- cobalt zirconium silicide (Co2Zr3Si4) [#12], point defect Mo_{Zr} (13-fold site), sublattice concentration 1/9: vdW-DF2 electronic DOS in a window of about ±0.4 eV centered on the Fermi energy 0.661 states/eV per atom
- Cd4MnS4Se [I-4]: MACE-MPA-0 (machine-learned potential) G_Hill 14.12 GPa, Young's modulus (Voigt–Reuss–Hill average) 38.68 GPa, elastic stiffness c11 65.66 GPa, elastic stiffness c12 39.68 GPa, elastic stiffness c13 44.50 GPa, elastic stiffness c33 57.29 GPa
- Mo2S2SeTe [C2/m]: rVV10 bulk modulus B0 48 GPa
- VGe [P213], (001) surface, 7.2 Å film: PET-OMat-S (machine-learned potential) surface energy σ 1.50 J m-2
- GaSiSn2Bi2 [Pm]: MS-B86bl electronic DOS in a window of about ±0.4 eV centered on the Fermi energy 0.499 states/eV per atom
- zirconium ruthenium germanide (Zr2RuGe2) [#127]: PET-MAD-S 1.6 (machine-learned potential) elastic stiffness c44 85.07 GPa, Poisson's ratio (Voigt–Reuss–Hill average) 0.340, speed of sound (longitudinal, polycrystalline) 5.265 km s⁻¹, aggregate shear-wave velocity VS 2.590 km s⁻¹, Debye temperature from elastic wave velocities 333.7 K
- Sc3RhNi2 [P4/mmm], (110) surface, 6.6 Å film: r²SCAN+rVV10 electronic DOS in a window of about ±0.2 eV centered on the Fermi energy 0.680 states/eV per atom
- Fe13Ir3 [P4/mmm]: DFT-r2SCAN aggregate shear-wave velocity VS 2.931 km s⁻¹, Debye temperature from elastic wave velocities 420.6 K